Computed values

formula & system & functional & remark & ¹⁷O QCC (C_Q) [MHz] & quadrupolar asymmetry \\
\hline
a-InGaZnO$_{4}$ model prepared by cooling at 270 K/ps & O atom (bonded to 3 In and 1 Zn; 3.57 Å from the defect) at interstitial H (charge -1; as a hydroxyl; nearest metals Zn at 2.5 Å, In at 2.7 Å, Ga at 2.9 Å, In at 3.0 Å and In at 3.0 Å) & r2SCAN & such values missed their lab check; a learned potential made the glass; it may ionize in a larger cell; metals trap two of the electrons, and in HSE06 such forms are almost never as stable as charge +1 & 3.19 & 0.74 \\